First-principles data

## bilayer GaSe with parallel layers in the AbbA AbbA stacking, out-of-plane pressure of 2 GPa, stacking labeled bottom to top, anions in uppercase
optB86b-vdW results
remark: not checked against measurements; sensitive to the choice of valence shells
energy (enthalpy) relative to AbbA BccB stacking: 168.08 meV per unit cell
interlayer spacing between the facing atomic planes: 3.547 Å